Computed values

Formula & Space group & System & Theory & Remark & Result \\
\hline
Si(OH)(OtBu)3 adsorbed on α-cristobalite SiO2(101) with 4.9 single silanols per nm² & - & coverage 0.61 per nm², intact & rev-vdW-DF2//r2SCAN+rVV10 & the same calculation in r2SCAN+rVV10 missed its lab check & adsorption energy E$_{ads}$ (negative = exothermic) -1.41 eV \\
gas-phase dissociative electron attachment e⁻ + MoO(OMe) → MoO⁻ + OCH3 & - & - & ωB97M-V//ωB97X-D3(BJ) & not checked against measurements; a ground state's spin is unsure & E$_{th}$ (thermochemical, 0 K) 3.27 eV \\
reaction Ta((CH3)3CNH)(NH2)* + H* → Ta(NH2)* + (CH3)3CNH2* on N-terminated ε-TaN(10-11) & - & - & harmonic transition-state theory on r2SCAN+rVV10//rev-vdW-DF2 & the same calculation in rev-vdW-DF2 missed its lab check on barriers & log10 of the forward rate constant in site⁻¹ s⁻¹ at 200 °C and unit coverages -11.0; log10 of the forward rate constant in site⁻¹ s⁻¹ at 300 °C and unit coverages -6.6; log10 of the forward rate constant in site⁻¹ s⁻¹ at 400 °C and unit coverages -3.6; log10 k$_{b}$ (s⁻¹ per site, unit coverages) at 300 °C 4.2 \\
adsorbed NH on bare Co(0001) & - & coverage 1.19 per nm², intact & r2SCAN+rVV10 & - & E$_{def}$(surface) 0.22 eV; E(adsorbate in adsorbed geometry) − E(relaxed free adsorbate) 0.02 eV; interaction energy (E$_{int}$) of the distorted fragments, adsorbate and surface -4.95 eV; dispersion component of the adsorption energy from the nonlocal correlation functional -0.14 eV; ΔZPVE upon adsorption 0.18 eV; highest adsorbate harmonic frequency 3501 cm⁻¹ \\
cubic SiC & F$\bar{4}$3m, no. 216 & C PKA, bonded to 4 Si, 184-atom cell at 0 K, kicked about 3° off [-1-1-1], 3° from pointing at a bonded neighbour, on a line that passes 0.1 Å from the Si atom 1.9 Å ahead, one trajectory after a recoil of 46.9 eV & r2SCAN molecular dynamics & - & kinetic energy of the primary knock-on atom at 2.46 fs 34.22 eV; kinetic energy of the primary knock-on atom at 3.31 fs 19.58 eV; kinetic energy of the primary knock-on atom at 4.78 fs 0.70 eV; kinetic energy of the primary knock-on atom at 7.37 fs 9.71 eV; kinetic energy of the primary knock-on atom at 11.27 fs 13.24 eV; kinetic energy of the primary knock-on atom at 15.88 fs 12.13 eV \\
Si vacancy defect near the (001) Si/HfO$_{2}$ interface & - & 8.5 Å into the Si from interface 1, the upper (001) face of Si against HfO2, at a site bonded to 4 Si & r²SCAN & one site in one model; the same calculation in HSE06 missed its lab check & U_eff (q = +1) 0.43 eV \\
(0001) face of beta-Si$_{3}$N$_{4}$ bearing 6.0 NH$_{2}$ and 6.0 NH species per square nanometre & - & Cl atom (in Cl2H2NSi; bonded to Si; one of 2 alike) of the adsorbed product of the step N-SiCl3* + NH3 → N-SiCl2(NH2)* + HCl (earlier: SiCl4 binds at N-H and loses Cl as HCl), coverage 0.67 per nm² & r2SCAN ΔSCF on r2SCAN+rVV10 geometries & not checked against measurements; the product may have lower forms & Cl 2p3/2 XPS chemical shift referenced to the Cl atom bonded to Si in the free SiCl$_{4}$ molecule -2.86 eV; Cl 2p3/2 initial-state shift vs. Si-bound Cl in SiCl$_{4}$(g) -1.87 eV; Cl 2p3/2 BE shift due to final-state effects, referenced to Cl bound to Si in SiCl$_{4}$ vapor -0.99 eV \\
single Co atom on a suspended 1T-PtSe$_{2}$ monolayer containing a single Pt vacancy & - & - & rev-vdW-DF2 on r2SCAN+rVV10 geometries & the same calculation in r2SCAN+rVV10 missed its lab check; a much deeper state that heals the lattice may be missing; a lower state that displaces an atom of the sheet isn't counted & E$_{bind}$ at the most favourable binding site, free-atom reference, positive when bound 5.03 eV; energy of the most strongly bound site measured from the adatom state on the pristine sheet -2.72 eV \\
non-crystalline Al$_{3}$Hf & - & melt-quenched & LDA on PBEsol geometries & a learned potential made the glass & g(E$_{F}$) 0.48 states/(eV atom); energy above the I4/mmm crystal 0.234 eV/atom \\
ferroelectric orthorhombic ZrO$_{2}$ & - & Na substitutional on Zr (Na$_{\mathrm{Zr}}$) & G0W0@r2SCAN + r2SCAN relaxation energies & the host's gap may be too narrow; the carriers probably lie mostly on the host's atoms; a doubtful quasiparticle; not converged with the cell's size; not checked against measurements & ε(0/−) − E$_{v}$ 0.60 eV \\
wurtzite-structure AlN containing 6.25 at.% magnesium and 2.08 at.% molybdenum relative to total cations & - & stress-free, one quasi-random Al44Mg3MoN48 cell, single domain & HSE06 & not checked against measurements & elastic modulus C11 381 GPa; elastic modulus C12 138 GPa; elastic modulus C13 109 GPa; elastic modulus C33 334 GPa; elastic modulus C44 115 GPa \\
pair of neutral Ti and In atoms in vacuum & - & lowest electronic state found, head-on collision, by centre-of-mass energy & scalar-relativistic PBE0 & not checked against measurements & minimum internuclear distance at a collision energy of 1000 eV 0.604 Å; minimum internuclear distance at a collision energy of 3000 eV 0.4177 Å \\
pristine Rh(111) surface & - & reaction OMe* + H* → MeOH (ligand's removal by adsorbed hydrogen; following MeOH → OMe* + H*), 0.99 nm² cell & rev-vdW-DF2//r2SCAN+rVV10 & not checked against measurements; its electronic state is in doubt; r2SCAN+rVV10's magnetism here may be an artefact & overall reaction energy, products separated 0.78 eV; surface reaction energy excluding product desorption 0.13 eV; product desorption energy 0.65 eV \\
atomic N adsorbed on Si(110), with one H on each top Si atom & - & coverage 0.80 per nm² & ωB97M-V//r2SCAN+rVV10 & not checked against measurements; at best metastable, as a reacted form is lower in r2SCAN+rVV10; a bond of the surface opens & adsorption energy E$_{ads}$ (negative = exothermic) -3.82 eV; adsorption energy per half N$_{2}$ molecule consumed, free N$_{2}$ as reference 1.19 eV \\
gaseous Sb(NMe2)3 & - & name: tris(dimethylamido)antimony & ωB97X-D3(BJ) & - & center-to-ligand d$_{min}$(Sb–N) 2.010 Å; longest center-to-ligand Sb–N distance 2.026 Å; θ$_{min}$(N–Sb–N) 92 °; maximum N-Sb-N angle 106 ° \\
pseudomorphic Fe film on Cu(100) & - & - & r2SCAN+rVV10 & - & lattice misfit of the film to the substrate, relative to the film's own bcc (100) (positive = film under tensile strain) -11.8 %; ε$_{∥}$ relative to fcc (100) at the same atomic volume (+ tensile, − compressive) -1.0 % \\
the reaction Ru(C2H5)Cp(CO)* → Ru(C2H5)(CO)* + (Cp)* on Ru(10-15) & - & - & RPBE//rev-vdW-DF2 & the barrier may be too low, as DFT didn't follow the whole path; the barrier may be far too high, as the path may not begin at the reactant's lowest pose & E$_{TS}$ − E$_{IS}$, with the adsorbed reactant as initial state 0.32 eV \\
Σ7 (321)[-111] symmetric tilt grain boundary in CsCl-type NiAl & - & - & PBEsol & not checked against measurements & excess energy of the grain boundary per unit area 1.028 J/m^2 \\
the gas-phase silylation Ir(acac)(CO)2 + SiHCl3 → Ir(SiCl3)(CO)2 + Hacac & - & Hacac: acetylacetone (enol), acac: acetylacetonate & ωB97M-V//ωB97X-D3(BJ) & not checked against measurements & H(TS) − ΣH(isolated starting reactants) at 298 K for step 2 of 2 on the singlet path 74.3 kJ/mol \\
InGaZnO$_{4}$ (amorphous, low density, 5.24 g/cm³) & - & O atom (bonded to 2 In and 1 Zn at 1.88 to 2.08 Å), defect-free, quenched sample 8 & r²SCAN & such values missed their lab check; a learned potential made the glass & C_Q(¹⁷O) 5.48 MHz; EFG asymmetry parameter η 0.87 \\
amorphous In2O3 & - & O atom (bonded to 4 In; to 3 In without the defect; 2.91 Å from the defect) at interstitial H (charge -1; as a hydroxyl; nearest metals In at 2.2 Å, In at 2.4 Å, In at 2.5 Å, In at 3.0 Å and In at 3.4 Å) & LAK on r2SCAN geometries & such values missed their lab check; a learned potential made the glass; it may ionize in a larger cell; metals trap two of the electrons, and in HSE06 such forms are almost never as stable as charge +1 & C_Q(¹⁷O) -3.93 MHz \\
gas-phase reaction RuCp2 → RuCp + Cp & - & - & PBE0-D3(BJ) & not checked against measurements & ΔH_298K of reaction 576.0 kJ/mol; ΔS$_{rxn}$ (298 K, 1 bar) 241 J/(mol K) \\
SiCl$_{3}$ + OH dissociation channel of the isolated SiCl$_{3}$(OH) molecule & - & - & PBE0-D3(BJ)//ωB97X-D3(BJ) & not checked against measurements & BDE at 0 K 5.27 eV \\
gas-phase reaction SeCl(OH) → SeCl + OH & - & - & a collision-limit estimate on ωB97M(2)//PBE0-D3(BJ) & not checked against measurements & maximum possible log10 k∞ at 200 °C, k∞ in s⁻¹ -13.6; maximum possible log10 k∞ at 300 °C, k∞ in s⁻¹ -8.3; maximum possible log10 k∞ at 400 °C, k∞ in s⁻¹ -4.6 \\
the aqueous equilibrium [Sn(H2O)5]²⁺ + C2H2N3⁻ ⇌ [Sn(C2H3N3)(OH)(H2O)2]⁺ + 2 H2O & - & ligand, in any protonation state: 1,2,4-triazole & r2SCAN-D4/SMD//B3LYP-D4 with 12 explicit outer waters & the same calculation in ωB97M-V/SMD missed its lab check; the method's mean absolute error on like measurements is 1.9 log units & log₁₀ K$_{bind}$ (25 °C) 7.6 \\
gas-phase dissociation SiH2MeCl → SiHMeCl + H & - & - & CCSD(T)//ωB97X-D3(BJ) & not checked against measurements & BDE at 0 K 3.95 eV \\
gaseous MoO2Me⁻ & - & anion of: methyldioxomolybdenum & ωB97M-V//ωB97X-D3(BJ) & a ground state's spin is unsure & multiplicity of the electronic ground state 3 \\
Ag at the coincidence heterointerface of Cu(111) on Si-terminated 3C-SiC(111) & - & one solute atom per 0.72 nm², matched at 13:9 surface cells, rotated by 13.9°, SiC strained by -1.4% and -1.4% & PBEsol & not checked against measurements; an idealized interface, with no sites tried inside the SiC & energy change on moving the solute from a substitutional site in bulk Cu to the most stable segregation site -0.07 eV \\
electron-induced heterolytic cleavage PdOF → PdO⁺ + F⁻ in the gas phase & - & - & r2SCAN-D4//ωB97X-D3(BJ) & not checked against measurements & E$_{th}$ (thermochemical, 0 K) 9.70 eV \\
first intermediate in the aqueous cleavage of the Si-O bond of Si(OH)F2-OSiH3 (a cluster model of SiO2) by acid hydrolysis with H3O⁺ & - & 3 further explicit waters, etchant at 1 mol/L, associative path; at this point: adduct & B3LYP-D4/C-PCM & - & silicon–oxygen separation along the bond to the leaving group 1.633 Å \\
pair of neutral Cl and Mo atoms in vacuum & - & lowest electronic state found, head-on collision, by centre-of-mass energy & scalar-relativistic r2SCAN & not checked against measurements & minimum internuclear distance at a collision energy of 1000 eV 0.547 Å; minimum internuclear distance at a collision energy of 3000 eV 0.3744 Å \\
MoO$_{2}$Cl on a tetragonal MoSi$_{2}$(110) surface terminated by both Mo and Si atoms & - & - & detailed balance with unit sticking on RPBE//rev-vdW-DF2 & the same calculation in rev-vdW-DF2 missed its lab check on binding energies & log10(k$_{d}$/s⁻¹) for desorption at 200 °C -12.5; log10(k$_{d}$/s⁻¹) for desorption at 300 °C -7.1; log10(k$_{d}$/s⁻¹) for desorption at 400 °C -3.3 \\